B₂Fe₃Ni in Fmm2, No. 42, +3.38% [001]/[100] shear strain | DFT (PBEsol) | density of states within about 0.2 eV of the Fermi energy 0.729 states/eV per atom | spin polarisation in the vicinity of the Fermi level -15.97 % | maximum spin magnetic moment on a single atom 1.999 μB | ΔE vs. the undeformed cell 4.123 meV per atom | shear stress 4.447 GPa